| Formula | Case | Theory | Remark | Result |
|---|---|---|---|---|
| bare Ni(111) surface | ordered monolayer of the amine C12H27N (R-NH2 → RNH2*, R = dodecyl), packing density 5.5 molecules/nm², 2 per supercell | optB88-vdW on rev-vdW-DF2 geometries | not checked against measurements | average reaction energy per adsorbate (uncoated surface and gas as reference, negative = favourable) -2.11 eV |
| bare Ta(110) surface | ordered monolayer of the alcohol C18H38O (R-OH → RO* + ½ H2, R = octadecyl), packing density 3.72 molecules/nm², 2 per supercell | rev-vdW-DF2 | not checked against measurements | average reaction energy per adsorbate (uncoated surface and gas as reference, negative = favourable) -3.68 eV; energy change per unit area on reaction of the gas with the uncoated surface (negative if energy is released) -13.7 eV/nm²; φ (uncoated substrate) 4.99 eV |
| adsorbate-free AlN(10-10) | ordered monolayer of the thiol C11H24S (R-SH → RS* + H*, R = undecyl, H* on a surface anion), packing density 2.59 molecules/nm², 2 per supercell | BEEF-vdW on rev-vdW-DF2 geometries | not checked against measurements | average reaction energy per adsorbate (uncoated surface and gas as reference, negative = favourable) -3.39 eV |
| bare wurtzite ZnO(10-10) | ordered monolayer of the carboxylic acid C8H8O2 (R-COOH → RCOO* + H*, R = benzyl, H* on a surface anion), 2.98 molecules per nm², 1 per cell | BEEF-vdW on rev-vdW-DF2 geometries | not checked against measurements | average reaction energy per adsorbate (uncoated surface and gas as reference, negative = favourable) -2.46 eV |
| bare Cu(100) surface | ordered monolayer of the thiol C11H22S (R-SH → RS* + ½ H2, R = undec-10-enyl), packing density 3.94 molecules/nm², 1 per supercell | rev-vdW-DF2 | not checked against measurements; without the metal adatoms that real thiolates bind | average reaction energy per adsorbate (uncoated surface and gas as reference, negative = favourable) -2.27 eV; energy change per unit area on reaction of the gas with the uncoated surface (negative if energy is released) -8.9 eV/nm² |
| adsorbate-free RuO2(110) | ordered monolayer of the phosphonic acid C6H7O3P (R-PO(OH)2 → RPO3H* + H*, R = phenyl, H* on a surface anion), packing density 5.1 molecules/nm², 2 per supercell | optB88-vdW on rev-vdW-DF2 geometries | not checked against measurements; r2SCAN+rVV10's magnetism here may be an artefact; not every molecule is bonded to the surface; protons moved, so the layer isn't quite the equation's product; without spin, though the layer may be magnetic | average reaction energy per adsorbate (uncoated surface and gas as reference, negative = favourable) -2.79 eV |
| bare Pt(111) | ordered monolayer of the sulfonic acid C18H38O3S (R-SO3H → RSO3* + ½ H2, R = octadecyl), 3.75 molecules per nm², 1 per cell | rev-vdW-DF2 | not checked against measurements | average reaction energy per adsorbate (uncoated surface and gas as reference, negative = favourable) -1.93 eV; energy change per unit area on reaction of the gas with the uncoated surface (negative if energy is released) -7.2 eV/nm²; φ (uncoated substrate) 5.99 eV |
| bare Rh(111) surface | ordered monolayer of the carboxylic acid C11H5F17O2 (R-COOH → RCOO* + ½ H2, R = 1H,1H,2H,2H-perfluorodecyl), packing density 3.22 molecules/nm², 2 per supercell | optB88-vdW on rev-vdW-DF2 geometries | not checked against measurements | average reaction energy per adsorbate (uncoated surface and gas as reference, negative = favourable) -1.99 eV |
| adsorbate-free NiAl(110) | ordered monolayer of the carboxylic acid C13H23F3O2 (R-COOH → RCOO* + ½ H2, R = 12,12,12-trifluorododecyl), packing density 3.46 molecules/nm², 2 per supercell | BEEF-vdW on rev-vdW-DF2 geometries | not checked against measurements | average reaction energy per adsorbate (uncoated surface and gas as reference, negative = favourable) -2.24 eV; φ (uncoated substrate) 4.89 eV |
| (2×1)-reconstructed Ge(100) surface with each dimer atom capped by a single H | ordered monolayer of the alkene C8H3F5 (Ge-H* + R-CH=CH2 → Ge-CH2CH2R*, R = pentafluorophenyl), packing density 3.13 molecules/nm², 2 per supercell | BEEF-vdW on rev-vdW-DF2 geometries | not checked against measurements | average reaction energy per adsorbate (uncoated surface and gas as reference, negative = favourable) -1.44 eV |
| bare rutile TiO2(110) | ordered monolayer of the carboxylic acid C9H18O2 (R-COOH → RCOO* + H*, R = octyl, H* on a surface anion), 5.23 molecules per nm², 2 per cell | BEEF-vdW on rev-vdW-DF2 geometries | not checked against measurements; sensitive to the slab's thickness; not every molecule is bonded to the surface; protons moved, so the layer isn't quite the equation's product | average reaction energy per adsorbate (uncoated surface and gas as reference, negative = favourable) -1.43 eV |
| bare monoclinic HfO2(001) | ordered monolayer of the carboxylic acid C13H10O2 (R-COOH → RCOO* + H*, R = biphenyl-4-yl, H* on a surface anion), 3.79 molecules per nm², 2 per cell | rev-vdW-DF2 | not checked against measurements; the surface may rebuild to a lower form; includes a rearrangement of the surface | average reaction energy per adsorbate (uncoated surface and gas as reference, negative = favourable) -3.03 eV; energy change per unit area on reaction of the gas with the uncoated surface (negative if energy is released) -11.5 eV/nm² |